crystal; space group; system; theory; remark; result
amorphous oxide with a metal composition of In:Ga:Zn = 1:3:2; -; "O atom (bonded to 3 Ga; 2.69 Å from the defect) at an O vacancy holding one H (charge +1; as H on metal; the missing O was bonded to 1 In and 3 Ga; nearest metals Ga at 1.6 Å, Ga at 2.3 Å, In at 2.4 Å, Ga at 2.5 Å and Ga at 3.1 Å)"; r²SCAN; "not checked against measurements; a learned potential made the glass; without the cell's charged background, about 0.2 eV higher per unit of positive charge; with the core hole its sign may differ"; "O 1s binding energy shift without final-state effects, relative to the O average in the defect-free film 1.00 eV; initial-state contribution to the O 1s binding energy shift, referenced to the same atom with no defect present 0.20 eV"
two-atom system of uncharged Ne and Nb in free space; -; lowest-lying state found, measured from the free-atom dissociation limit; scalar-relativistic PBE0; not checked against measurements; "interaction energy ΔE_int at 0.5 Å 842.5 eV; interaction energy ΔE_int at 0.6 Å 471.2 eV; interaction energy ΔE_int at 0.7 Å 267.9 eV; interaction energy ΔE_int at 0.8 Å 160.2 eV; interaction energy ΔE_int at 0.9 Å 101.3 eV; interaction energy ΔE_int at 1 Å 66.50 eV"
first transition state in the aqueous cleavage of the Si-O bond of Si(OH)3-OSiH3 (a cluster model of SiO2) by acid hydrolysis with H3O⁺; -; "1 further explicit water, etchant at 1 mol/L, associative path; at this point: Si-O forms and H transfer"; ωB97M-V/SMD//B3LYP-D4; -; "Wiberg bond index of the Si–O bond to the leaving group 0.52; partial charge on the central Si from IAO population analysis 1.90 e; IAO charge on the leaving O -0.91 e; WBI(Si–O, forming) 0.28"
4H-SiC; P63mc; Hf on C's site, 4H polytype, hexagonal (h) C site, neutral, Hf relaxed off the site, like an interstitial beside a vacancy; r²SCAN; -; "Hf–Si distance for the 3 nearest Si atoms among the neighbors of Hf and of its initial site 2.32 angstrom; Hf–Si stretching force constant for the 3 nearest Si atoms among the neighbors of Hf and of its initial site 18.2 eV/Å²; Hf–C distance for the 3 nearest C atoms among the neighbors of Hf and of its initial site 2.34 angstrom; Hf–C stretching force constant for the 3 nearest C atoms among the neighbors of Hf and of its initial site 5.9 eV/Å²; Hf–Si distance (4th nearest Si among the neighbors of Hf and of its original site) 2.78 angstrom; stretching constant k(Hf–Si) for the 4th nearest Si among atoms neighboring Hf or its starting site 3.7 eV/Å²"
Zn(C2H5)2* on Ni(111); -; -; rev-vdW-DF2; some starts fell apart, so it may be short-lived; "zero-point energy change on adsorption (ΔZPE) -0.07 eV; adsorbate net charge from Bader charge analysis 0.01 e; ΔWF on adsorption, 0.85 nm² per adsorbate -0.93 eV; wavenumber of the stiffest harmonic adsorbate mode 2979 cm⁻¹"
second transition state in the aqueous oxidation of the Ge-Si bond of GeH2(SiH3)-SiH3 (a cluster model of SiGe) by HO2⁻; -; "1 further explicit water, etchant at 1 mol/L, multistep oxidation; at this point: Ge-O forms, Ge-Si breaks and O-O breaks"; ωB97M-V/SMD//B3LYP-D4; -; "Wiberg bond index of the Ge–Si bond to the leaving group 0.56; partial charge on the central Ge from IAO population analysis -0.08 e; IAO charge on the leaving Si 0.77 e; WBI(Ge–O, forming) 0.15"
As6 Mg4 Rh7; Im-3m; r2SCAN-optimized geometry; r²SCAN + Boltzmann transport with a constant mean free path; not checked against measurements; "transverse orbital magnetoresistance Δρ/ρ at Bλ = 100 T nm (averaged over three axes) 2.9 %; transverse orbital magnetoresistance Δρ/ρ at Bλ = 1000 T nm (averaged over three axes) 57 %; orbital LMR at B × MFP = 100 T nm (mean of three axes) 1.2 %; orbital LMR at B × MFP = 1000 T nm (mean of three axes) 20 %"
chlorine interstitial (Cl_i) in a-In-Ga-Zn-O with In:Ga:Zn = 3:1:1; -; form at this site for q = -1: chloride ion, bonds: Cl–In 2.66 Å and Cl–In 2.77 Å, E_C − E_F = 0 eV, reference: ½Cl2; r²SCAN; "a learned potential made the glass; not checked against measurements; one site in one model; includes a lasting rearrangement of the glass"; E_f (q = -1) -1.08 eV
tetragonal (P42/nmc) Hf0.5Zr0.5O2 with Ge on 3.12% of the cation sites and uncompensated vacancies on 3.12% of the O sites; -; stress-free, one quasi-random Zr16Hf15GeO62 cell; GGA-PBEsol; not checked against measurements; "short lattice constant of the pseudocubic cell 5.057 angstrom; intermediate pseudocubic lattice parameter 5.060 angstrom; maximum pseudocubic lattice parameter 5.171 angstrom"
amorphous In-Ga-Zn oxide (In:Ga:Zn = 1:1:2); -; "O atom (bonded to 1 Ga and 3 Zn; 3.42 Å from the defect) at interstitial H (charge -1; as a hydroxyl; nearest metals Zn at 2.3 Å, Zn at 2.4 Å, In at 2.5 Å, Zn at 2.8 Å and Zn at 3.1 Å)"; HSE06 on r²SCAN geometries; "such values missed their lab check; a learned potential made the glass; metals trap two of the electrons, and in HSE06 such forms are almost never as stable as charge +1"; oxygen-17 quadrupolar coupling C_Q 2.17 MHz
ReO2 + Br⁺ dissociation channel of isolated ReO2Br⁺; -; -; ωB97M-V//ωB97X-D3(BJ); not checked against measurements; energy of dissociation at 0 K 6.03 eV
H atom in an interstitial position near the boundary between nitrided SiO2 and 4H-SiC polar faces; -; in amorphous SiO2, 3.5 Å from interface 1 (nitrided SiO2 on Si-face 4H-SiC(0001)), bonded to 1 C for q = +1 and 1 Si for q = -1; r²SCAN; "one site in one model; a metastable level in HSE06; its depth differs with its charge; the same calculation in HSE06 missed its lab check"; 0/-1 CTL referenced to the 4H-SiC VBM 0.81 eV
Hf2 Si1; I4/mcm; V_Si defect; PBEsol + defect scattering theory; not checked against measurements; Δρ_0,avg/c in the dilute limit 19.1 μΩ cm per at.%
bare Si(100) slab with p(2×2) dimer buckling; -; "O atom (in OH; bonded to H, and to Si of the surface; one of 2 alike) of reacted H2O2 (split into 2 × OH (on Si)), 0.85 nm⁻² coverage"; r²SCAN ΔSCF on r²SCAN+rVV10 geometries; other products may be lower; O 1s core-level binding energy (CLBE, from the surface's pre-adsorption vacuum level, aligned to one measured peak) 537.07 eV
wurtzite ZnO; P63mc; Mg on Zn's site next to interstitial Li, charge +1; r²SCAN; -; "Bader atomic charge at a single O site (distance to defect centre: 0.1 Å) -1.40 e; Bader atomic charge at a single Zn site (distance to defect centre: 2.0 Å) 1.24 e; Zn Bader charge averaged over 2 atoms located 2.1 Å from the center of the defect 1.25 e; O Bader charge averaged over 4 atoms located 3.1 Å from the center of the defect -1.30 e; O Bader charge averaged over 3 atoms located 3.2 Å from the center of the defect -1.35 e; Zn Bader charge averaged over 3 atoms located 3.9 Å from the center of the defect 1.25 e"
HCl on Si-terminated tetragonal MoSi2(112) with 3.2 preadsorbed Cl atoms per nm²; -; slab area 1.24 × 10⁻¹⁴ cm² per cell; rev-vdW-DF2; -; "adsorbate net charge from Bader charge analysis 0.02 e; ΔΦ (after minus before adsorption) -0.10 eV; wavenumber of the stiffest harmonic adsorbate mode 2525 cm⁻¹"
cubic Y2O3; -; B_O defect; DD-RSH-CAM; -; "nearest-neighbour distance d_NN of B (neighbour: O), charge +2 1.39 angstrom; B off-site displacement, q = +2 2.33 angstrom; nearest-neighbour distance d_NN of B (neighbour: O), charge 0 1.49 angstrom; B off-site displacement, q = 0 1.68 angstrom; nearest-neighbour distance d_NN of B (neighbour: O), charge -1 1.61 angstrom; B off-site displacement, q = -1 1.67 angstrom"
gas-phase dissociative ionization e⁻ + Si(nBu)F3 → SiF3 + nBu⁺ (rearranged) + 2 e⁻; -; -; r²SCAN-D4//ωB97X-D3(BJ); not checked against measurements; thermochemical threshold E_th(0 K) 10.98 eV
Ta2N; P-31m; H trapped at a vacancy of Ta, H next to 3 Ta and 1 N; r²SCAN; -; "d_min(H-Ta) 1.92 angstrom; d_min(H-N) 2.31 angstrom; H offset from the closest perfect-lattice Ta position (a vacancy) 1.46 angstrom"
sinoite (Si2N2O); -; Al_Si–H_i center, q = 0, point group C1; HSE06 at r²SCAN's lattice; -; "length of the defect's H-N bond 1.029 angstrom; H···O distance from the defect H atom to the nearest acceptor it points toward 2.417 angstrom"
pristine (0001) facet of α-phase Al2O3; -; "C atom (bonded to 3 H and Si; C-Si 1.88 Å) of intact adsorbed SiMe2(NMe2)2, 0.73 nm⁻² coverage"; HSE06 ΔSCF on r²SCAN+rVV10 geometries; "not checked against measurements; at best metastable, as a reacted form is lower"; C 1s CLS (ref.: C bonded to 3 H and 1 Si in BDMADMS gas) 0.81 eV
BPSG with an atomic ratio B:P:Si = 3:2:14 (modeled as Si28B6P4O75); -; one NH3 molecule; r²SCAN+rVV10; "not checked against measurements; the glass is a bond-switching model; in some cells a lower path may be missing, or a structure isn't fully relaxed, or the barrier is only a lower bound for its path"; "median diffusion barrier over 5 cells (highest point on the lowest-barrier path through the glass, relative to the lowest-energy site) 1.52 eV; ZPE-corrected diffusion barrier (highest point on the lowest-barrier path through the glass, relative to the most stable site, median of 5 cells) 1.43 eV"
second intermediate in the aqueous cleavage of the Si-N bond of Si(NH2)3-NHSiH3 (a cluster model of silicon nitride) by H2O2 (keeping its O-O bond); -; "3 further explicit waters, etchant at 1 mol/L, associative path; at this point: adduct"; B3LYP-D4/C-PCM; -; "distance between the central Si and the leaving N 2.023 angstrom; new Si–O bond length 1.698 angstrom; angle between the newly formed bond and the leaving-group bond 91 °"
an isolated pair of neutral He and Os atoms; -; lowest electronic state found; scalar-relativistic r²SCAN; -; "energy spacing of the two most stable electronic configurations identified at an interatomic distance of 2.4 Å 0.15 eV; energy spacing of the two most stable electronic configurations identified at an interatomic distance of 2.6 Å 0.18 eV; energy spacing of the two most stable electronic configurations identified at an interatomic distance of 2.8 Å 0.06 eV; energy spacing of the two most stable electronic configurations identified at an interatomic distance of 3 Å 0.04 eV"
amorphous In-Ga-Zn oxide (In:Ga:Zn = 3:2:1); -; "O atom (bonded to 3 In and 1 Ga; 3.89 Å from the defect) at interstitial H (charge -1; as H on metal; nearest metals In at 1.9 Å, In at 1.9 Å, Zn at 2.7 Å, In at 3.2 Å and In at 3.3 Å)"; r²SCAN; "not checked against measurements; a learned potential made the glass; usually not the lowest form at this charge; without the cell's charged background, about 0.2 eV higher per unit of positive charge; with the core hole its sign may differ"; "O 1s binding energy shift without final-state effects, relative to the O average in the defect-free film -0.18 eV; initial-state contribution to the O 1s binding energy shift, referenced to the same atom with no defect present -0.21 eV"
gaseous Rh(hfac)(CO)2; -; name: dicarbonyl(hexafluoroacetylacetonato)rhodium; PBE0-D3(BJ)//ωB97X-D3(BJ); not checked against measurements; "ionisation energy (vertical) 9.01 eV; adiabatic ionization energy 8.80 eV; E(neutral) − E(anion) with both at the neutral equilibrium geometry 1.45 eV; EA_adiab 1.88 eV; anion VDE 2.22 eV"
wurtzite GaN with Zn on 16.7% of the cation sites and Si on 16.7% of the cation sites; -; stress-free, one quasi-random Ga32Zn8Si8N48 cell; r²SCAN+rVV10; this method missed its lab check; "ε∞ (E ⊥ c) 5.30; out-of-plane optical dielectric constant (parallel to c) 5.48"
As1 Ga1; -; Sn_Ga–H_i center, charge 0, C3v symmetry, local vibrational mode: the highest of 2, mainly a stretch of Sn-H; r²SCAN; -; "proportion of the vibrational mode's kinetic energy localised on the hydrogen of the defect 0.99; vibration angle of the defect's H atom from a ⟨111⟩ direction 0 °"
Ni(CH2CHCH)Cp adsorbed on Si-terminated NiSi2(111); -; -; r²SCAN+rVV10//rev-vdW-DF2; the same calculation in rev-vdW-DF2 missed its lab check; formation energy (reference species: Ni(s), CH4(g), H2(g)) 8.80 eV
a-SiO2 with an OH site density of 4.1 sites/nm²; -; "reaction O-[C2H6ClSi]* + MoO2Cl2 → O-MoOCl2(O[C2H6ClSi])* at a full inhibitor layer of dichlorodimethylsilane (bound by SiMe2Cl2 + H* → SiC2H6Cl* + HCl; 2.8 per nm²), less one molecule per cell,, 1.45 nm² of surface per supercell"; r²SCAN+rVV10; "not checked against measurements; one patch of a glass that a learned potential made; the slab has a lower form"; E(adsorbed products) − E(separated reactants) -0.50 eV
La4 Rh3; I-43d; r2SCAN-optimized geometry; GGA-PBEsol; -; "Sharvin conductance per unit area through the (001) plane 0.301 ×10¹⁵ S/m²; Sharvin conductance per unit area through the (110) plane 0.304 ×10¹⁵ S/m²; Sharvin conductance per unit area through the (111) plane 0.298 ×10¹⁵ S/m²"
reaction NH* → H* + N* on N/Ti-terminated TiN(100); -; -; optB88-vdW//rev-vdW-DF2; not checked against measurements; reaction energy with each species adsorbed separately 1.55 eV